{"compound": "ScAlO3", "space_group": "R-3", "system": "(0001) surface", "method": "r²SCAN", "surface energy σ [J/m2]": 1.71}